First-principles data

AuSn8Sb (C222) (+1.5% biaxial strain in the (010) plane) was studied in DFT-PBEsol, where its a-axis lattice constant equals 6.515 angstrom, its b lattice parameter equals 11.72 angstrom, its c-axis length equals 6.987 angstrom, its crystallographic density Dx equals 7.893 g/cm^3 and its mean nearest-neighbour distance equals 2.903 angstrom.
Within DFT (LDA), ZnCd2STe2 (Imm2) (biaxial ε∥ = +1%, (001) plane) is found to have an E(ε) − E(0) of 0.842 meV atom⁻¹ and an average in-plane stress (tensile positive) of 0.536 GPa.